Calculated properties

La5Co2Cu5 (space group C2/m) | r2SCAN | orbital-resolved DOS at EF for La 5d (eV⁻¹ per La atom): 1.07 | orbital-resolved DOS at EF for La 4f (eV⁻¹ per La atom): 0.099 | orbital-resolved DOS at EF for Co 3d (eV⁻¹ per Co atom): 0.74 | orbital-resolved DOS at EF for Cu 3d (eV⁻¹ per Cu atom): 0.10
orthorhombic Na2MnI2Br2 (space group Cmmm, orthorhombic) | r2SCAN+U+rVV10 | zz component of the Br electric-field-gradient tensor in its principal axis system: 7.13 ×10²¹ V/m² | quadrupole asymmetry parameter for bromine: 0.03 | magnitude of the Br quadrupole coupling constant: 53.2 MHz | highest zero-field quadrupole resonance frequency of the Br nuclei: 26.6 MHz